DFT results

compound, space group, case, method, remark, result
clean alpha-Al2O3 (0001), -, "ordered monolayer of the sulfonic acid C4H10O3S (R-SO3H → RSO3* + H*, R = butyl, H* on a surface anion), 5.11 molecules per nm², 1 per cell", rev-vdW-DF2, this kind of calculation missed its lab check, "monolayer thickness d between the uppermost atoms of the uncoated substrate and of the molecules, neglecting H 7.3 Å"
4H-silicon carbide, #186, "Cr on the Si site (Cr_Si), 4H polytype, charge 0, spin 1, on the quasi-cubic site of Si, about C3v symmetry, nucleus: Si with 4 C at 1.88 to 1.89 Å, 5.07 Å from the atom with the most spin", r2SCAN on HSE06 geometries, -, atomic spin population (Voronoi partitioning) 0.000 electrons
a-Ga-Zn-O (cation ratio Ga:Zn = 1:2), -, "Zn atom (neighbours O at 1.88, 1.89 and 1.93 Å; nearest metal Ga at 2.91 Å; 2.44 Å from the defect) at interstitial H (charge +1; as a hydroxyl; nearest metals Ga at 2.4 Å, Zn at 2.4 Å, Zn at 2.4 Å, Zn at 2.7 Å and Zn at 2.9 Å)", DFT (r2SCAN), "not checked against measurements; a learned potential made the glass; includes a lasting rearrangement of the glass; without the cell's charged background, about 0.2 eV higher per unit of positive charge; with the core hole its sign may differ", initial-state Zn 1s core-level shift (CLS) from the mean Zn binding energy in the defect-free film 1.21 eV; initial-state zinc 1s core-electron binding energy minus that of the same atom without the defect 1.01 eV
amorphous In-Ga-Zn-O (In:Ga:Zn = 4:1:1), -, "In atom (neighbours O at 2.05, 2.12, 2.15, 2.15 and 2.19 Å; nearest metal In at 3.03 Å), defect-free, quenched sample 4", r2SCAN ΔSCF, not checked against measurements; a learned potential made the glass, In 3d core-level shift (CLS) from the mean In binding energy in the pristine film 0.06 eV
"atomic S adsorbed on bare Ge(100), with buckled dimers (p(2×2))", -, coverage 0.78 per nm², r2SCAN+rVV10, -, d_min(S_ads-Ge_surf) 2.25 Å
gaseous tetrakis(diethylamido)zirconium (Zr(NEt2)4), -, "N atom (bonded to 2 C and Zr; one of 4 alike), isolated molecule", r2SCAN+rVV10, -, internuclear distance of the nitrogen-carbon bond 1.45 Å; internuclear distance of the nitrogen-zirconium bond 2.06 Å
aqueous half-reaction [MnCl(H2O)5]²⁺ + e⁻ ⇌ [MnCl(H2O)5]⁺, -, -, ωB97M-V/SMD//B3LYP-D4 with 12 explicit outer waters, the method's mean absolute error on like measurements is 0.19 V, E° vs SHE 1.52 V
gas-phase reaction MoF5 → MoF4 + F, -, -, ωB97M-V//PBE0-D3(BJ), -, reaction enthalpy Δ_rH at T = 298 K 386.5 kJ/mol
gas-phase Al(OH)2 fragmentation yielding Al(OH) and OH, -, -, B2GP-PLYP-D3(BJ)//ωB97X-D3(BJ), not checked against measurements, bond dissociation energy D_0 3.39 eV
two-atom system of uncharged P and Br in free space, -, "lowest electronic state found, relative to the separate atoms", scalar-relativistic LDA, not checked against measurements, potential energy of interaction with the atoms 0.5 Å apart 1060.5 eV; potential energy of interaction with the atoms 0.6 Å apart 592.8 eV; potential energy of interaction with the atoms 0.7 Å apart 349.9 eV; potential energy of interaction with the atoms 0.8 Å apart 220.7 eV; potential energy of interaction with the atoms 0.9 Å apart 145.4 eV; potential energy of interaction with the atoms 1 Å apart 97.08 eV
the aqueous equilibrium [Ti(OH)4(H2O)2] + H2NSO3⁻ + H⁺ ⇌ [Ti(H2NSO3)(OH)3(H2O)2] + H2O, -, "ligand, in any protonation state: sulfamate", LC-ωPBE-D3(BJ)/SMD//B3LYP-D4 with no outer waters and a literature proton hydration energy, "not checked against measurements, and ωB97M-V/SMD's mean absolute error on binding constants is 8.1 log units", log10 equilibrium constant (25 °C) 5.3
amorphous HfO2 on amorphous InGaZn4O7, -, In atom (bonded to 6 O at 2.14 to 2.38 Å; 4.6 Å into the amorphous InGaZn4O7 from the interface) in a stack, HSE06 ΔSCF, atoms' shifts narrowly missed their lab check; one small model of the interface, In 3d binding energy shift relative to the average inside the amorphous InGaZn4O7 0.04 eV
"antiparallel-stacked HfSe2 bilayer (interlayer sliding, AbC AcB → AbC BaC)", -, "sites lettered from the bottom, anions in capitals", DFT (LDA), not checked against measurements, "E_DW (shear wall, FK model) 0.639 eV/nm; tensile domain wall energy (Frenkel-Kontorova model) 1.002 eV/nm; FK-model width of a tensile domain boundary 7.12 nm"
gas-phase reaction Ti(NEt2)(OMe)3 → Ti(NEt2)(OMe)2 + OMe, -, -, ωB97M-V//PBE0-D3(BJ), "not checked against measurements; unsure, as CCSD(T) disagrees", "reaction enthalpy for bond cleavage at 298 K 381.3 kJ/mol; ΔG (298 K, 1 bar) 330 kJ/mol; ΔG (500 K, 1 bar) 292 kJ/mol; ΔG (700 K, 1 bar) 255 kJ/mol"
amorphous In-Ga-Zn-O (In:Ga:Zn = 4:2:3), -, "In atom (bonded to 6 O; to 5 O without the defect; 2.57 Å from the defect) at interstitial H (charge +1; as a hydroxyl; nearest metals Zn at 2.3 Å, In at 2.6 Å, In at 2.6 Å, Zn at 2.6 Å and In at 3.0 Å)", DFT (r2SCAN), "not checked against measurements; a learned potential made the glass; the structure isn't a minimum in HSE06; includes a lasting rearrangement of the glass; without the cell's charged background, about 0.2 eV higher per unit of positive charge; with the core hole its sign may differ", initial-state In 1s core-level shift (CLS) from the mean In binding energy in the defect-free film -0.46 eV; initial-state indium 1s core-electron binding energy minus that of the same atom without the defect -0.12 eV
gaseous Cu(OiPr), -, name: isopropoxocopper, r2SCAN-D4//ωB97X-D3(BJ), not checked against measurements, first vertical ionization energy 8.13 eV; IE_ad 8.04 eV; EA (vertical) 1.17 eV; EA_adiab 1.22 eV; anion vertical electron detachment energy (VEDE) 1.37 eV